Computed values

CaAg3Ga2 [P6/mmm] / PBEsol / N(E) within ~0.4 eV of EF: 0.389 states/eV per atom
Pt3Ga [I4/mcm], (101) surface, 11.2 Å film / r²SCAN+SOC (remark: doubtful: it includes the strain energy of another functional's geometry) / surface energy γ: 1.62 J/m^2
Ta2NiAl3 [P6_3/mmc, no. 194], (10-10) face, film thickness 8.8 Å / PBEsol / N(E) within ~0.2 eV of EF: 0.686 states/eV per atom
MnPt3Cu [Cmcm, no. 63] / SevenNet-l3i5 (machine-learned potential) (remark: not the ground state) / volume: 14.1 Å³ per atom